Calculated properties

Formula, Space group, Case, Theory, Remark, Result
BaCu2Te2, Pnma, -, r2SCAN, -, slope of the VB edge energy vs. temperature at T = 300 K in a fixed cell -0.10 meV/K; ZPR_v at fixed lattice constants 6 meV; phonon-induced shift of the valence band top at T = 300 K in a fixed cell -22 meV
Gd3AlO, #221, -, r2SCAN, without LO-TO splitting, highest-frequency Γ mode without LO–TO splitting 396 cm⁻¹
baddeleyite-type TaON, -, -, r2SCAN, -, one-dimensional r.m.s. amplitude of vibration of tantalum atoms at 0 K 0.025 Å; one-dimensional r.m.s. amplitude of vibration of oxygen atoms at 0 K 0.052 Å; one-dimensional r.m.s. amplitude of vibration of nitrogen atoms at 0 K 0.048 Å
KCr3Se3, #176, at 600 K, r2SCAN, -, lattice thermal conductivity 1.0 W/(m K); lattice thermal conductivity κ_pure of isotopically pure material 1.0 W/(m K); phonon thermal conductivity κ_ph in grains of size 100 nm 0.89 W/(m K); thermal diffusivity α (lattice only) 0.56 mm²/s; volumetric heat capacity at constant volume 1.77 MJ/(m³ K); heat-capacity-weighted phonon–phonon linewidth in per cent of frequency 4.6